r²SCAN+rVV10 with HSE06 band edges predicts that YB2(10-11) on top of InP(110) (remark: this method failed a lab check: a barrier's change between two metals on one substrate) has an n-type barrier height of 0.344 eV and a p-type barrier height of 1.04 eV.
HSE06 with spin–orbit coupling gives the interface of In0.875Ga0.125Sb with In0.8125Al0.1875Sb on In0.8125Al0.1875Sb(001) a CBO (second layer relative to the first layer) of 0.269 eV, a VBO (first layer relative to the second layer) of 0.100 eV, a calculated band gap Eg of the first layer of 0.0545 eV and a calculated band gap Eg of the second layer of 0.423 eV.